According to PBEsol, HfO$_{2}$ in the antipolar Pbca phase with Si substituting on 3.12% of cation sites and uncompensated V_O on 1.56% of O sites (zero stress, one Hf$_{31}$SiO$_{63}$ special quasirandom structure (SQS)) (remark: not checked against measurements) has an energy relative to the polar o-phase (Pca2_1) of -10.9 meV per formula unit.